DFT results

According to DFT-PBE, Rb4MoSe4 [P-43m] has a net spin moment of 0.22 μB/atom.
At the DFT-r2SCAN level, CdNiSe2 [R3m] shows a net spin moment of 0.40 μB/atom.
At the DFT-PBE level, a (100) film of Fe2Co5 (about 8 Å thick ({310} on the underlying cubic axes)) shows a net spin moment of 2.02 μB/atom.
According to DFT-PBE, the (110) alpha′-FeCo surface (5.9-Å-thick slab) has a net spin moment of 2.26 μB/atom.
According to RPBE, the (100) surface of rutile VO2 [P42/mnm] (11.3 Å film) has a net spin moment of 0.33 μB/atom.
At the DFT-PBEsol level, the (001) β-FeB surface [Pnma, orthorhombic] (6.0-Å-thick slab) shows a net spin moment of 0.89 μB/atom.
At the LDA (VWN) level, the (111) Co surface [Fm-3m, cubic] (22.0-Å-thick slab) shows a net spin moment of 1.59 μB/atom.
At the DFT-PBEsol level, the (101) Co2B surface [I4/mcm, tetragonal] (6.4-Å-thick slab) shows a net spin moment of 0.73 μB/atom.